| Formula | Case | Method | Remark | Result |
|---|---|---|---|---|
| single gas-phase pair of neutral H and Ta atoms | ΔE = E_pair − ΣE_atom, lowest electronic state identified | scalar-relativistic CCSD(T) | not checked against measurements; lacks spin-orbit coupling, which matters here | energy relative to the separated atoms at R = 1 Å 8.070 eV; energy relative to the separated atoms at R = 1.1 Å 4.028 eV; energy relative to the separated atoms at R = 1.2 Å 1.403 eV; energy relative to the separated atoms at R = 1.3 Å -0.286 eV; energy relative to the separated atoms at R = 1.4 Å -1.358 eV |
| wurtzite AlN | N interstitial (N_{i}), charge -2, spin 1/2, about Cs symmetry, nucleus: Al with 5 N at 1.92 to 2.06 Å, 1.97 Å from the atom with the most spin | HSE06 | this charge is never the stable one | integrated spin magnetization in the atom's Voronoi volume 0.017 electrons; s-orbital spin population in the atom's PAW sphere 0.001 electrons; integrated p spin density inside the atomic PAW sphere 0.008 electrons; d-projected spin magnetization within the atom's PAW sphere 0.007 electrons |
| amorphous Si3N4 with surface densities of 4.3 NH2 and 4.3 NH per nm² | reaction [C2H3O2]* + Ru(PhEt)(Et-chd) → [C2H3O2]Ru(PhEt)* + Et-chd (Ru(PhEt)(Et-chd) = (1-ethyl-1,4-cyclohexadiene)(ethylbenzene)ruthenium) at a full inhibitor layer of acetic acid (bound by AcOH + NH2* → C2H3O2* + NH3; 4.3 per nm²), 1.16 nm² supercell, gas pressure 10 Pa | transition-state theory on optB88-vdW//r2SCAN+rVV10 | not checked against measurements; crowded by its periodic images; from a constrained structure, not a true saddle; its edge-sharing tetrahedra may be unusually reactive; one patch of a glass that a learned potential made; the products lie above the transition state; the slab has a lower form; with estimated vibrations | Arrhenius activation energy referenced to the adsorbed state at 250 °C 2.50 eV; log k (base 10, k in s⁻¹) for the surface reaction from the adsorbed state at 250 °C -8.5 |
| dissociation of HCN* into CH* and N* on the Si-terminated (112) surface of tetragonal MoSi2 precovered with 16.9 Si/nm² | simulation cell of 1.24 nm² in the surface plane | rev-vdW-DF2 | this method missed its lab check on clean surfaces' barriers; the surface itself rearranges; the layer rearranges into a lower form than its reference; the layer has a lower arrangement that the search missed; the barrier may be too high, as the path starts above the reactants' lowest state; counts from the reactant's rearranged layer; the top may be too high, as its layer is in a higher form than the reactant's | activation energy (Ea) relative to the adsorbed reactant state 1.21 eV; activation barrier for the back reaction starting from separately adsorbed products 1.62 eV |